DFT results

harmonic transition-state theory on optB88-vdW//rev-vdW-DF2 run on Ru(0001) surface reaction step RuCl2(CO)3(s) + Zn(C2H5)(s) → Zn(C2H5)Cl(s) + RuCl(CO)3(s), with (s) denoting an adsorbed surface species (remark: the same calculation in rev-vdW-DF2 missed its lab check on barriers; only an estimate, as no saddle converged; a reactant or product has no intact minimum) finished: log10(kf/s⁻¹) at 200 °C, per site at unit coverages = 1.8, log10(kf/s⁻¹) at 300 °C, per site at unit coverages = 3.6, log10(kf/s⁻¹) at 400 °C, per site at unit coverages = 4.9
harmonic transition-state theory on optB88-vdW//rev-vdW-DF2 run on SiCl2I2_ads → SiCl2I_ads + I_ads on silicon-terminated TiSi2(111) with the C54 structure (remark: the same calculation in rev-vdW-DF2 missed its lab check on barriers) finished: lg(k_fwd/s⁻¹) at 200 °C = 10.3, lg(k_fwd/s⁻¹) at 300 °C = 10.7, lg(k_fwd/s⁻¹) at 400 °C = 11.0, log₁₀(k_−1/s⁻¹), reverse step, per site with θ = 1 for each reacting adsorbate, T = 300 °C = 0.6, common logarithm of the reaction probability per molecule striking the surface from the gas at 300 °C = -0.9
harmonic transition-state theory on rev-vdW-DF2 run on reaction Ir(chd)* → Ir(cyclo[CH2CHCHCHCHCH])* + H* on Ir(111), chd: 1,3-cyclohexadiene (remark: this method missed its lab check on barriers) finished: lg(k_fwd/s⁻¹) at 200 °C = 8.1, lg(k_fwd/s⁻¹) at 300 °C = 8.8, lg(k_fwd/s⁻¹) at 400 °C = 9.4, log₁₀(k_−1/s⁻¹), reverse step, per site with θ = 1 for each reacting adsorbate, T = 300 °C = 7.1
harmonic transition-state theory on rev-vdW-DF2 run on reaction Rh(C2H4)2(Cp)* → Rh(C2H4)2* + (Cp)* on Rh(111) precovered with 12.7 H per nm², 1.57 nm² cell (remark: this method missed its lab check on clean surfaces' barriers; DFT didn't follow the whole path; the saddle is mainly another motion than the bond's breaking; may be too fast, as any rise to the separated fragments isn't counted) finished: lg(k_fwd/s⁻¹) at 200 °C = 8.1, lg(k_fwd/s⁻¹) at 300 °C = 8.9, lg(k_fwd/s⁻¹) at 400 °C = 9.4
harmonic transition-state theory on r²SCAN+rVV10//rev-vdW-DF2 run on dissociation of adsorbed CH3C(CH2)CH2 into adsorbed CH3C(CH)CH2 and H on Mo(321) (remark: the same calculation in rev-vdW-DF2 missed its lab check on barriers) finished: lg(k_fwd/s⁻¹) at 200 °C = 4.9, lg(k_fwd/s⁻¹) at 300 °C = 6.3, lg(k_fwd/s⁻¹) at 400 °C = 7.3, log₁₀(k_−1/s⁻¹), reverse step, per site with θ = 1 for each reacting adsorbate, T = 300 °C = 2.4
harmonic transition-state theory on rev-vdW-DF2 run on the reaction CNH2* → NH2* + C* on Al/Co-terminated CoAl(110) (remark: this method missed its lab check on barriers) finished: lg(k_fwd/s⁻¹) at 200 °C = -2.9, lg(k_fwd/s⁻¹) at 300 °C = -0.1, lg(k_fwd/s⁻¹) at 400 °C = 1.8, log₁₀(k_−1/s⁻¹), reverse step, per site with θ = 1 for each reacting adsorbate, T = 300 °C = 3.9
harmonic transition-state theory on optB88-vdW//rev-vdW-DF2 run on dissociation of adsorbed CFO into adsorbed CO and F on W(110) (remark: the same calculation in rev-vdW-DF2 missed its lab check on barriers) finished: lg(k_fwd/s⁻¹) at 200 °C = 10.4, lg(k_fwd/s⁻¹) at 300 °C = 10.8, lg(k_fwd/s⁻¹) at 400 °C = 11.2, log₁₀(k_−1/s⁻¹), reverse step, per site with θ = 1 for each reacting adsorbate, T = 300 °C = -1.1
harmonic transition-state theory on optB88-vdW//rev-vdW-DF2 run on Al(C2H5)F* → AlF* + C2H5* on the Al-terminated γ-TiAl (110) surface (remark: the same calculation in rev-vdW-DF2 missed its lab check on barriers) finished: lg(k_fwd/s⁻¹) at 200 °C = 7.4, lg(k_fwd/s⁻¹) at 300 °C = 8.3, lg(k_fwd/s⁻¹) at 400 °C = 9.0, log₁₀(k_−1/s⁻¹), reverse step, per site with θ = 1 for each reacting adsorbate, T = 300 °C = 12.2
harmonic transition-state theory on optB88-vdW//rev-vdW-DF2 run on H loss from adsorbed CH2C to give CHC* and H* on β-Mo2N(001) with Mo/N termination (remark: the same calculation in rev-vdW-DF2 missed its lab check on barriers; the program warned about an electronic state) finished: lg(k_fwd/s⁻¹) at 200 °C = 5.8, lg(k_fwd/s⁻¹) at 300 °C = 7.1, lg(k_fwd/s⁻¹) at 400 °C = 8.0, log₁₀(k_−1/s⁻¹), reverse step, per site with θ = 1 for each reacting adsorbate, T = 300 °C = 9.0
harmonic transition-state theory on r²SCAN+rVV10//rev-vdW-DF2 run on reaction O2* → 2 O* on Mo/Si-terminated tetragonal MoSi2(110) (remark: the same calculation in rev-vdW-DF2 missed its lab check on barriers; it probably has a faster way to split; the saddle is mainly another motion than the bond's breaking) finished: lg(k_fwd/s⁻¹) at 200 °C = 11.5, lg(k_fwd/s⁻¹) at 300 °C = 11.7, lg(k_fwd/s⁻¹) at 400 °C = 11.9, log₁₀(k_−1/s⁻¹), reverse step, per site with θ = 1 for each reacting adsorbate, T = 300 °C = -26.3, common logarithm of the reaction probability per molecule striking the surface from the gas at 300 °C = 0.0
harmonic transition-state theory on r²SCAN+rVV10//rev-vdW-DF2 run on reaction of adsorbed AlF with adsorbed H to give adsorbed Al and adsorbed HF on the Al/Ir-terminated (110) surface of IrAl (remark: the same calculation in rev-vdW-DF2 missed its lab check on barriers; no saddle was found on the path) finished: log10(kf/s⁻¹) at 200 °C, per site at unit coverages = -17.8, log10(kf/s⁻¹) at 300 °C, per site at unit coverages = -12.3, log10(kf/s⁻¹) at 400 °C, per site at unit coverages = -8.5
harmonic transition-state theory on rev-vdW-DF2 run on dissociation of adsorbed SiClI3 into SiClI2* and I* on Si-terminated NiSi2(111) (remark: this method missed its lab check on barriers) finished: lg(k_fwd/s⁻¹) at 200 °C = 10.3, lg(k_fwd/s⁻¹) at 300 °C = 10.8, lg(k_fwd/s⁻¹) at 400 °C = 11.2, log₁₀(k_−1/s⁻¹), reverse step, per site with θ = 1 for each reacting adsorbate, T = 300 °C = -0.5, common logarithm of the reaction probability per molecule striking the surface from the gas at 300 °C = -0.9
harmonic transition-state theory on RPBE//rev-vdW-DF2 run on decomposition of surface-bound SiIOCH3 to surface-bound CH3O and SiI on silicon-terminated TaSi2(10-12) (remark: a pose with a barely broken bond is lower) finished: lg(k_fwd/s⁻¹) at 200 °C = 13.0, lg(k_fwd/s⁻¹) at 300 °C = 13.1, lg(k_fwd/s⁻¹) at 400 °C = 13.0
harmonic transition-state theory on optB88-vdW//rev-vdW-DF2 run on the reaction SiHCl2* → SiCl2* + H* on Si-terminated Mo5Si3(110) (remark: the same calculation in rev-vdW-DF2 missed its lab check on barriers) finished: lg(k_fwd/s⁻¹) at 200 °C = 6.0, lg(k_fwd/s⁻¹) at 300 °C = 7.3, lg(k_fwd/s⁻¹) at 400 °C = 8.2, log₁₀(k_−1/s⁻¹), reverse step, per site with θ = 1 for each reacting adsorbate, T = 300 °C = 5.9